Simulation summary

formula & symmetry & system & method & remark & result \\
\hline
C40 TaSi2 & P6222 & - & r2SCAN & - & density of electronic states g(E) within roughly 0.2 eV on either side of the Fermi level 0.316 states/eV per atom \\
NiAs-type MoN & P63/mmc & (10-10) surface, 10.0 Å film & PBE & - & density of electronic states g(E) within roughly 0.2 eV on either side of the Fermi level 0.752 states/eV per atom \\
tistarite (Ti2O3) & - & - & PBEsol & doubtful & density of electronic states g(E) within roughly 0.2 eV on either side of the Fermi level 0.409 states/eV per atom \\
Hf2ZrCN2(10-10) & P-3m1 & 8.4 Å film & r2SCAN+rVV10 & - & density of electronic states g(E) within roughly 0.2 eV on either side of the Fermi level 0.315 states/eV per atom \\
MgAl2Si2 & - & (11-20)-oriented film, about 8 Å thick (on the ordered crystal's own axes), with Sn for the outermost Al & PBE & - & density of electronic states g(E) within roughly 0.2 eV on either side of the Fermi level 0.295 states/eV per atom \\
Nb2WVO8(010) & Cmm2 & 6.8 Å film & PBEsol & not the ground state; doubtful & density of electronic states g(E) within roughly 0.2 eV on either side of the Fermi level 0.458 states/eV per atom; largest atomic spin magnetic moment 1.263 μ_B \\
Pt2Mo-type VNi2 & - & - & PBE & - & density of electronic states g(E) within roughly 0.2 eV on either side of the Fermi level 0.846 states/eV per atom; average Fermi velocity 3.522 10⁵ m/s \\
WC-type TaN & - & - & optB86b-vdW & - & density of electronic states g(E) within roughly 0.2 eV on either side of the Fermi level 0.034 states/eV per atom \\
CoNiAsSb(11-20) & P3m1 & 7.4 Å film & PBEsol & - & density of electronic states g(E) within roughly 0.2 eV on either side of the Fermi level 0.773 states/eV per atom \\
hcp Ru & P63/mmc & - & LDA & - & density of electronic states g(E) within roughly 0.2 eV on either side of the Fermi level 0.806 states/eV per atom; average Fermi velocity 6.743 10⁵ m/s \\
WMo2AlN4 & Cm & - & PBE & - & density of electronic states g(E) within roughly 0.2 eV on either side of the Fermi level 0.382 states/eV per atom \\
Mg & Fm-3m & - & r2SCAN & - & density of electronic states g(E) within roughly 0.2 eV on either side of the Fermi level 0.444 states/eV per atom; average Fermi velocity 11.16 10⁵ m/s \\